* Cu6MgGe (P4/mmm): PET-OMat-S (machine-learned potential) energy of formation -0.03 eV per atom
* C₁₀CdMn₂O₁₀ (P1̄): SCAN calculated smallest direct gap 3.518 eV